Simulation summary

According to r2SCAN, the 193Ir Mössbauer effect in orthorhombic ScTi<sub>2</sub>NiIr<sub>2</sub>Al<sub>3</sub> (Amm2, No. 38) has an isomer shift at Ir nuclei with respect to a metallic Ir absorber of 1.51 mm/s.